DFT results

HSE06 predicts that LiCaScF₆ (lithium calcium scandium fluoride) (#143) has a formation energy of -3.82 eV per atom.
PET-MAD-S 1.6 (machine-learned potential) predicts that ordered Ta₀.₂₅Nb₀.₇₅VAl (#25) (+1% biaxial strain parallel to (001)) has a volume of 15.8 Å³ per atom.
r2SCAN predicts that BaSrAgBi intermetallic (#216) has a lattice constant a of 8.234 Å, a density of 6.446 g/cm³, a mean distance to the nearest neighbour of 3.566 Å, a shortest distance from Ba to its first shell of neighbours of 3.566 Å and a longest distance from Ba to its first shell of neighbours of 3.566 Å.
r2SCAN gives MgZn3Se2Te2 (P3m1) (-2.4% biaxial strain in the (0001) plane) a lowest optical phonon at the zone centre (negative if imaginary) of 30.20 cm⁻¹.
MACE-MPA-0 (machine-learned potential) predicts that Ba₂Y₂O₅ (barium yttrium oxide) (#12) ([100] axis strained uniaxially by -1.5%) has an energy relative to the unstrained cell of 1.300 meV/atom and a uniaxial stress, positive in tension of -1.558 GPa.
r2SCAN-L gives RuGa₂ intermetallic (#70) (+1% biaxial strain parallel to (100)) an energy relative to the unstrained cell of 1.935 meV/atom and a mean in-plane stress, positive in tension of 3.151 GPa.
SevenNet-l3i5 (machine-learned potential) gives NbCoNiAl intermetallic (#216) (remark: without LO-TO splitting) a highest zone-center phonon frequency of 240 cm⁻¹.
PBEsol gives Pt5NiSi3 (Amm2) a bulk modulus of 224 GPa.